Calculated properties

Formula & Space group & System & Method & Result \\
\hline
trigonal TiMoN2 & P3m1, trigonal & Bi_{Mo} (site 1 of 2), sublattice concentration 1/8 & DFT (PBEsol) & lattice constant a 2.899 Å; c-axis lattice parameter 11.05 Å; average bond length at the dopant site (6 nearest neighbors) 2.369 Å; volumetric strain based on volume per atom 4.009 % \\
cubic ThB12 & Fm-3m, cubic & (001)-oriented surface, d_slab = 7.6 Å & DFT (PBEsol) & surface energy per unit area 3.78 J m-2 \\